Simulation summary

Task: estimate the r2SCAN with spin–orbit coupling result for As1 Au1 Si1 (space group #5) (remark: The undoped crystal's own electrons and holes change the coefficient by 10 μV/K or more up to 10¹⁸ per cm³ at 600 K and up to 10¹⁹ at 900 K, and the second set's often at heavier doping and lower temperature too. Those values hang on the gap, and on giving electrons and holes the same relaxation time. r2SCAN usually makes a gap too narrow. HSE06 gives these bands a gap of 0.78 eV).
Answer: S (undoped, τ ∝ 1/DOS, 300 K) 409 μV K⁻¹, S (undoped, τ ∝ 1/DOS, 600 K) 213 μV K⁻¹ and S (undoped, τ ∝ 1/DOS, 900 K) 113 μV K⁻¹

Q: What does r2SCAN with spin–orbit coupling give for F1 S1 Tb1 (space group #129)?
A: The S (undoped, τ ∝ 1/DOS, 900 K) is -866 μV K⁻¹.

Task: estimate the r2SCAN with spin–orbit coupling result for SrAuScSe3 (space group P21/m) (remark: The undoped crystal's own electrons and holes change the coefficient by 10 μV/K or more up to 10¹⁹ per cm³ at 300 K, up to 10²⁰ at 600 K and up to 10²⁰ at 900 K, and the second set's often at heavier doping and lower temperature too. Those values, of which some even have their sign reversed, hang on the gap, and on giving electrons and holes the same relaxation time. r2SCAN usually makes a gap too narrow. HSE06 gives these bands a gap of 0.50 eV).
Answer: S (undoped, τ ∝ 1/DOS, 300 K) -59 μV K⁻¹, S (undoped, τ ∝ 1/DOS, 600 K) -38 μV K⁻¹ and S (undoped, τ ∝ 1/DOS, 900 K) -44 μV K⁻¹

Task: estimate the HSE06 with spin–orbit coupling result for the rubidium scandium telluride RbSc5Te8 (space group #12).
Answer: S (undoped, τ ∝ 1/DOS, 600 K) 535 μV K⁻¹ and S (undoped, τ ∝ 1/DOS, 900 K) 358 μV K⁻¹

Task: estimate the r2SCAN with spin–orbit coupling result for brownmillerite-type Sr2In2O5.
Answer: S (undoped, τ ∝ 1/DOS, 900 K) -749 μV K⁻¹

Q: What does HSE06 with spin–orbit coupling give for I1 Sb1 Se1 (space group #62)?
A: The S (undoped, τ ∝ 1/DOS, 900 K) is -969 μV K⁻¹.

Task: estimate the r2SCAN with spin–orbit coupling result for Sb1 Se3 Si1 (space group #148) (remark: The undoped crystal's own electrons and holes change the coefficient by 10 μV/K or more up to 10¹⁹ per cm³ at 900 K, and the second set's often at heavier doping and lower temperature too. Those values hang on the gap, and on giving electrons and holes the same relaxation time. r2SCAN usually makes a gap too narrow. HSE06 gives these bands a gap of 0.89 eV).
Answer: S (undoped, τ ∝ 1/DOS, 600 K) -536 μV K⁻¹ and S (undoped, τ ∝ 1/DOS, 900 K) -326 μV K⁻¹

Task: estimate the r2SCAN with spin–orbit coupling result for the calcium gallium arsenide CaGa2As2 (space group #166) (remark: The undoped crystal's own electrons and holes change the coefficient by 10 μV/K or more up to 10¹⁹ per cm³ at 600 K and up to 10¹⁹ at 900 K, and the second set's often at heavier doping and lower temperature too. Those values hang on the gap, and on giving electrons and holes the same relaxation time. r2SCAN usually makes a gap too narrow. HSE06 gives these bands a gap of 0.38 eV).
Answer: S (undoped, τ ∝ 1/DOS, 300 K) 288 μV K⁻¹, S (undoped, τ ∝ 1/DOS, 600 K) 160 μV K⁻¹ and S (undoped, τ ∝ 1/DOS, 900 K) 119 μV K⁻¹

Q: What does HSE06 with spin–orbit coupling give for the platinum nickel germanide Pt2NiGe (space group #69)?
A: The S (undoped, τ ∝ 1/DOS, 300 K) is 1 μV K⁻¹, the S (undoped, τ ∝ 1/DOS, 600 K) is -11 μV K⁻¹ and the S (undoped, τ ∝ 1/DOS, 900 K) is -25 μV K⁻¹.

Task: estimate the HSE06 with spin–orbit coupling result for the yttrium carbide Y4C7 (space group #14).
Answer: S (undoped, τ ∝ 1/DOS, 300 K) -284 μV K⁻¹, S (undoped, τ ∝ 1/DOS, 600 K) -150 μV K⁻¹ and S (undoped, τ ∝ 1/DOS, 900 K) -122 μV K⁻¹

Task: estimate the r2SCAN with spin–orbit coupling result for B36 C1 Mg3 Si9 (space group #160) (remark: The undoped crystal's own electrons and holes change the coefficient by 10 μV/K or more up to 10¹⁸ per cm³ at 900 K, and the second set's often at heavier doping and lower temperature too. Those values hang on the gap, and on giving electrons and holes the same relaxation time. r2SCAN usually makes a gap too narrow. HSE06 gives these bands a gap of 1.64 eV).
Answer: S (undoped, τ ∝ 1/DOS, 600 K) -856 μV K⁻¹ and S (undoped, τ ∝ 1/DOS, 900 K) -585 μV K⁻¹

Task: estimate the r2SCAN with spin–orbit coupling result for BaYAgTe3 (space group Cmcm) (remark: The undoped crystal's own electrons and holes change the coefficient by 10 μV/K or more up to 10¹⁸ per cm³ at 900 K, and the second set's often at heavier doping and lower temperature too. Those values hang on the gap, and on giving electrons and holes the same relaxation time. r2SCAN usually makes a gap too narrow. HSE06 gives these bands a gap of 1.09 eV).
Answer: S (undoped, τ ∝ 1/DOS, 600 K) 278 μV K⁻¹ and S (undoped, τ ∝ 1/DOS, 900 K) 119 μV K⁻¹

Q: What does r2SCAN with spin–orbit coupling give for the mercury arsenide HgAs2 (space group #164) (remark: The undoped crystal's own electrons and holes change the coefficient by 10 μV/K or more up to 10¹⁸ per cm³ at 300 K, up to 10¹⁹ at 600 K and up to 10²⁰ at 900 K, and the second set's often at heavier doping and lower temperature too. Those values, of which some even have their sign reversed, hang on the gap, and on giving electrons and holes the same relaxation time. r2SCAN usually makes a gap too narrow. HSE06 gives these bands a gap of 0.26 eV)?
A: The S (undoped, τ ∝ 1/DOS, 300 K) is -106 μV K⁻¹, the S (undoped, τ ∝ 1/DOS, 600 K) is -63 μV K⁻¹ and the S (undoped, τ ∝ 1/DOS, 900 K) is -38 μV K⁻¹.

Task: estimate the HSE06 with spin–orbit coupling result for pyrite-type FeSe2.
Answer: S (undoped, τ ∝ 1/DOS, 900 K) -838 μV K⁻¹

Q: What does HSE06 with spin–orbit coupling give for the copper gallium aluminum telluride Cu2GaAlTe4 (space group #82)?
A: The S (undoped, τ ∝ 1/DOS, 900 K) is -170 μV K⁻¹.

Q: What does r2SCAN with spin–orbit coupling give for the tungsten oxide WO3 (space group #62) (remark: The undoped crystal's own electrons and holes change the coefficient by 10 μV/K or more up to 10¹⁹ per cm³ at 900 K, and the second set's often at heavier doping and lower temperature too. Those values hang on the gap, and on giving electrons and holes the same relaxation time. r2SCAN usually makes a gap too narrow. HSE06 gives these bands a gap of 1.95 eV)?
A: The S (undoped, τ ∝ 1/DOS, 900 K) is -649 μV K⁻¹.